First-principles data

Calculations on Ba2AlTaO6 (P4/mmm) (on the lattice of Sr2AlTaO6) with r2SCAN+rVV10 yield a computed smallest direct gap of 1.549 eV. Calculations on an atomically thin sheet of GeSb2Se2Te2 with DFT-PBEsol (remark: doubtful) yield an electron affinity of 5.25 eV. Calculations on LiBiTeO6 (Imma, #74) with DFT (r2SCAN) yield a density of 5.260 g/cm³, a mean distance to the nearest neighbour of 2.008 Å, a lattice constant a of 7.280 Å, a lattice constant b of 7.340 Å, a lattice constant c of 10.39 Å and a mean distance from the Te site to its 6 nearest neighbours of 1.914 Å. With DFT-PBEsol, we obtain for Ba2SrSi6N2O12 (P3, #143) (under 3 GPa pressure) a mean electron effective mass of 0.48 electron masses.